Computed values

compound & system & method & remark & ΔE$_{diss}$(0 K) [eV] \\
\hline
bond scission in a free Ni(PF$_3$)$_4$ molecule to form Ni(PF$_3$)$_3$ and PF$_3$ & - & PBE0-D3(BJ)//ωB97X-D3(BJ) & not checked against measurements & 1.58 \\
gas-phase dissociation SnMe(vinyl) → SnMe + C2H3 & - & ωB97M-V//ωB97X-D3(BJ) & not checked against measurements & 2.78 \\
the gas-phase dissociation MoO2Cl2(NHMe2) → MoO2Cl(NHMe2) + Cl & - & r²SCAN-D4//ωB97X-D3(BJ) & not checked against measurements & 3.60 \\
SiFI$_2$ → SiFI + I (gas phase) & - & CCSD(T)//ωB97X-D3(BJ) & not checked against measurements & 1.31 \\
gas-phase dissociation InMe(hfac) → In(hfac) + CH3 & hfac: hexafluoroacetylacetonato & PBE0-D3(BJ)//ωB97X-D3(BJ) & not checked against measurements & 0.68 \\
the gas-phase dissociation SiMe2(NMe2)2 → SiMe(NMe2)2 + CH3 & - & CCSD(T)//ωB97X-D3(BJ) & not checked against measurements & 3.92 \\
gas-phase dissociation Ir(NMe2)2 → Ir(NMe2) + NMe2 & - & PBE0-D3(BJ)//ωB97X-D3(BJ) & not checked against measurements & 3.37 \\
YF$_3$ → YF$_2$ + F (gas phase) & - & PBE0-D3(BJ)//ωB97X-D3(BJ) & not checked against measurements & 6.51 \\
LuH$_3$ → LuH$_2$ + H (gas phase) & - & r²SCAN-D4//ωB97X-D3(BJ) & not checked against measurements & 2.96 \\
gas-phase dissociation HfCl3(Me-amd) → HfCl2(Me-amd) + Cl & Me-amd: N,N'-dimethylacetamidinato & B2GP-PLYP-D3(BJ)//ωB97X-D3(BJ) & not checked against measurements & 5.28 \\
gas-phase dissociation Ge(vinyl)2 → Ge(vinyl) + C2H3 & - & B2GP-PLYP-D3(BJ)//ωB97X-D3(BJ) & not checked against measurements & 3.27 \\
gas-phase dissociation Ru(Me-amd) → Ru + Me-amd & Me-amd: N,N'-dimethylacetamidinato & ωB97M-V//ωB97X-D3(BJ) & not checked against measurements; a ground state's spin is unsure; an atom's spin-orbit lowering may be too small & 2.97 \\